{"compound": "rhombohedral Au2Pd3Ca", "space_group": "R-3m, rhombohedral", "method": "r²SCAN", "formation energy per atom [eV atom⁻¹]": -0.40}
{"compound": "orthorhombic W4TaTi3", "space_group": "Cmm2, orthorhombic", "system": "(100)-oriented surface, thickness t = 4.7 Å", "method": "HSE06", "remark": "doubtful: it includes the strain energy of another functional's geometry", "surface energy [J/m2]": 2.92}
{"compound": "trigonal Si3GeSn2", "space_group": "P3m1, trigonal", "system": "Al substitutional on Si (AlSi) (site 5 of 6), substituted fraction x = 1/18", "method": "HSE06", "density of electronic states g(E) within roughly 0.4 eV on either side of the Fermi level [states/eV per atom]": 0.086}
{"compound": "L12 Fe3Ge", "system": "Ga substitutional on Fe (GaFe), substituted fraction x = 1/24", "method": "PBEsol", "cell length a [angstrom]": 3.587, "⟨dNN⟩ (dopant site, 12-fold coordination) [angstrom]": 2.563, "change in average atomic volume [%]": 0.174}
{"compound": "orthorhombic Zr2Pd3CoSi4", "space_group": "C222, orthorhombic", "method": "MS-B86bl", "net magnetization [μ_B/atom]": 0.13}
{"compound": "monoclinic NiMg2Br6", "space_group": "C2/m, monoclinic", "system": "Cl substitutional on Br (ClBr) (next to 2 Mg and 1 Ni), substituted fraction x = 1/18", "method": "r²SCAN", "remark": "doubtful: it includes the strain energy of another functional's geometry", "energy of substitution [eV]": -0.45}
{"compound": "RuCu8Al3", "space_group": "P3m1", "system": "neutral Al vacancy (next to 5 Cu and 3 Ru), 48-atom cell, from the pure elements", "method": "PBEsol", "ΔEf [eV]": 2.07}
{"compound": "W2RuCuAl4", "space_group": "Pmm2", "method": "AM05", "density of electronic states g(E) within roughly 0.4 eV on either side of the Fermi level [states/eV per atom]": 0.540}
{"compound": "rhombohedral Al3Ga2PAs4", "space_group": "R3m, rhombohedral", "method": "r²SCAN", "hole effective mass mh* harmonically averaged over directions [mₑ]": 0.239}
{"compound": "tetragonal Al3NiPtCo", "space_group": "P4/mmm, tetragonal", "system": "Pd substitutional on Ni (PdNi), substituted fraction x = 1/8", "method": "r²SCAN+rVV10", "energy of substitution [eV]": -0.24}
{"compound": "Sn2Si6C2Ge5P", "space_group": "Cm", "system": "middle pair", "method": "mBEEF", "remark": "doubtful: it includes the strain energy of another functional's geometry", "pair association energy (negative favors association) [eV]": 0.057}
{"compound": "ZrSnS4", "space_group": "C2/c", "system": "sheet, 1 layer", "method": "r²SCAN+D3(BJ)", "electron affinity (EA) [eV]": 5.71}
{"compound": "cubic Sr4SbTe3", "space_group": "Pm-3m, cubic", "system": "neutral Sr vacancy (VSr) (next to 6 Te), pure-element reservoirs, 32-atom supercell", "method": "PET-OMAD-S (machine-learned potential)", "ΔEf [eV]": 5.72}
{"compound": "AlPSiS", "system": "neutral Si-on-Al antisite in a sheet, 48-atom cell, from the pure elements", "method": "WC", "remark": "doubtful: it includes the strain energy of another functional's geometry", "ΔEf [eV]": 2.39}
{"compound": "tetragonal Al2MnTi", "space_group": "P4/mmm, tetragonal", "system": "(110)-oriented surface, thickness t = 7.8 Å", "method": "SOGGA", "remark": "doubtful", "work function φ [eV]": 4.28}
{"compound": "monoclinic InBiSb2Te6", "space_group": "Pm, monoclinic", "system": "two-dimensional crystal, layer number N = 1", "method": "HSE06+D3(BJ)", "remark": "doubtful", "electron affinity (EA) [eV]": 4.72}